Simulation summary

With an optimally tuned hybrid (PBE-based, with a spin-orbit correction), we obtain for CuC<sub>4</sub>N<sub>3</sub> [Cc, monoclinic] a calculated E<sub>g</sub>^dir − E<sub>g</sub> (optimally tuned hybrid) of 0.06 eV. Calculations on TlAuCl4 [C2/c] with an optimally tuned hybrid (PBE-based, with a spin-orbit correction) yield a calculated E<sub>g</sub>^dir − E<sub>g</sub> (optimally tuned hybrid) of 0.00 eV. Calculations on Na<sub>3</sub>SF [Pm-3m, cubic] with an optimally tuned hybrid (PBE-based) yield a calculated E<sub>g</sub>^dir − E<sub>g</sub> (optimally tuned hybrid) of 0.16 eV, a short-range HFX fraction α<sub>SR</sub> (tuned) of 41.7 % and a Wannier spread Ω of the orbital used for tuning of 2.16 Å². With an optimally tuned hybrid (PBE-based), we obtain for KLiO [Cmce, orthorhombic] a calculated E<sub>g</sub>^dir − E<sub>g</sub> (optimally tuned hybrid) of 0.00 eV, a short-range HFX fraction α<sub>SR</sub> (tuned) of 30.1 % and a Wannier spread Ω of the orbital used for tuning of 1.21 Å². Calculations on chalcopyrite cadmium germanium diphosphide [I-42d, tetragonal] with an optimally tuned hybrid (PBE-based, with a spin-orbit correction) yield a calculated E<sub>g</sub>^dir − E<sub>g</sub> (optimally tuned hybrid) of 0.00 eV. Calculations on cubic barium tin oxide [Pm-3m, cubic] with an optimally tuned hybrid (PBE-based, with a spin-orbit correction) yield a calculated E<sub>g</sub>^dir − E<sub>g</sub> (optimally tuned hybrid) of 0.38 eV. With an optimally tuned hybrid (PBE-based, with a spin-orbit correction), we obtain for NaTlF4 [I41/amd] a calculated E<sub>g</sub>^dir − E<sub>g</sub> (optimally tuned hybrid) of 0.05 eV. With an optimally tuned hybrid (PBE-based, with a spin-orbit correction), we obtain for hexagonal lanthanum(III) chloride [P6<sub>3</sub>/m, hexagonal] a calculated E<sub>g</sub>^dir − E<sub>g</sub> (optimally tuned hybrid) of 0.00 eV. Calculations on KAgO [I4/mmm] with an optimally tuned hybrid (PBE-based, with a spin-orbit correction) yield a calculated E<sub>g</sub>^dir − E<sub>g</sub> (optimally tuned hybrid) of 0.00 eV. With an optimally tuned hybrid (PBE-based), we obtain for CaSc<sub>2</sub>O<sub>4</sub> (calcium scandium oxide) [Fd-3m, cubic] a calculated E<sub>g</sub>^dir − E<sub>g</sub> (optimally tuned hybrid) of 0.23 eV, a short-range HFX fraction α<sub>SR</sub> (tuned) of 27.6 % and a Wannier spread Ω of the orbital used for tuning of 1.13 Å². With an optimally tuned hybrid (PBE-based, with a spin-orbit correction), we obtain for beta-tellurium(VI) oxide a calculated E<sub>g</sub>^dir − E<sub>g</sub> (optimally tuned hybrid) of 0.01 eV. With an optimally tuned hybrid (PBE-based, with a spin-orbit correction), we obtain for SbAsO<sub>4</sub> [P2<sub>1</sub>/m, monoclinic] a calculated E<sub>g</sub>^dir − E<sub>g</sub> (optimally tuned hybrid) of 0.25 eV.